Computed values

YScF6 (yttrium scandium fluoride) (space group Fm-3m); r2SCAN meta-GGA (remark: doubtful: it includes the strain energy of another functional's geometry); E_mix (ref. ScF3 and YF3, both Pm-3m): -2.630 meV/atom